interstitial F at the (114)[1-10] symmetric tilt grain boundary in C11b MoSi2, one solute atom per 0.81 nm² / r2SCAN (remark: not checked against measurements) / E$_{seg}$,min (bulk interstitial reference in MoSi$_2$, negative = bound): -3.43 eV